With ωB97M-V/SMD//B3LYP-D4 with no outer waters, we obtain for the aqueous species Pb(NH₃)₅²⁺ (roughly square pyramidal, singlet) a Pb IAO atomic charge of 1.15 e, a mean q_IAO per NH₃ ligand of 0.17 e and a highest IAO charge on any H atom of 0.333 e. With ωB97M-V/SMD//B3LYP-D4 with no outer waters, we obtain for [PbCl(H₂O)₃]⁺(aq) (distorted seesaw, singlet) a Pb IAO atomic charge of 1.26 e, a chlorine ligand partial charge from intrinsic atomic orbital analysis of -0.62 e, an average intrinsic atomic orbital (IAO) charge per coordinated water molecule of 0.12 e and a highest IAO charge on any H atom of 0.431 e. Calculations on the aqueous species Pb(NH₂OH)(H₂O)₅²⁺ (distorted pentagonal pyramidal, singlet, ligand bound by 1 O on N, protonated at amine N; ligand, in any protonation state: hydroxylamine) with ωB97M-V/SMD//B3LYP-D4 with no outer waters yield a Pb IAO atomic charge of 1.29 e, an IAO fragment charge of the NH₂OH ligand of 0.19 e, an average intrinsic atomic orbital (IAO) charge per coordinated water molecule of 0.10 e and a highest IAO charge on any H atom of 0.425 e. With ωB97M-V/SMD//B3LYP-D4 with no outer waters, we obtain for [Pb(NH₃)(OH)(H₂O)₂]⁺(aq) (distorted seesaw, singlet) a Pb IAO atomic charge of 1.24 e, an intrinsic atomic orbital charge on the ammonia ligand of 0.22 e, an average intrinsic atomic orbital (IAO) charge per coordinated water molecule of 0.10 e, an IAO charge on the hydroxide ligand of -0.66 e and a highest IAO charge on any H atom of 0.423 e. With ωB97M-V/SMD//B3LYP-D4 with no outer waters, we obtain for [Pb(OH)(H₂O)₄]⁺(aq) (roughly square pyramidal, singlet) a Pb IAO atomic charge of 1.27 e, an IAO charge on the hydroxide ligand of -0.65 e, an average intrinsic atomic orbital (IAO) charge per coordinated water molecule of 0.10 e and a highest IAO charge on any H atom of 0.423 e. Calculations on [PbCl₄(H₂O)]²⁻(aq) (roughly square pyramidal, singlet) with ωB97M-V/SMD//B3LYP-D4 with no outer waters yield a Pb IAO atomic charge of 0.96 e, an IAO charge per coordinated Cl (avg.) of -0.74 e, a sum of IAO atomic charges over the coordinated water molecule of 0.01 e and a highest IAO charge on any H atom of 0.389 e. With ωB97M-V/SMD//B3LYP-D4 with no outer waters, we obtain for [PbF₄]²⁻(aq) (seesaw geometry, singlet state) a Pb IAO atomic charge of 1.22 e and an IAO charge per coordinated F (avg.) of -0.81 e. Calculations on aqueous [PbCl2(H2O)] (trigonal pyramidal, singlet) with ωB97M-V/SMD//B3LYP-D4 with no outer waters yield a Pb IAO atomic charge of 1.13 e, an IAO charge per coordinated Cl (avg.) of -0.63 e, a sum of IAO atomic charges over the coordinated water molecule of 0.13 e and a highest IAO charge on any H atom of 0.430 e. With ωB97M-V/SMD//B3LYP-D4 with no outer waters, we obtain for the aqueous species Pb(NH₃)₂(H₂O)₂²⁺ (distorted seesaw, singlet) a Pb IAO atomic charge of 1.30 e, a mean q_IAO per NH₃ ligand of 0.23 e, an average intrinsic atomic orbital (IAO) charge per coordinated water molecule of 0.11 e and a highest IAO charge on any H atom of 0.427 e. With ωB97M-V/SMD//B3LYP-D4 with no outer waters, we obtain for the [PbF₂(H₂O)] species in an aqueous medium (distorted trigonal pyramidal, singlet) a Pb IAO atomic charge of 1.38 e, an IAO charge per coordinated F (avg.) of -0.75 e, a sum of IAO atomic charges over the coordinated water molecule of 0.12 e and a highest IAO charge on any H atom of 0.428 e.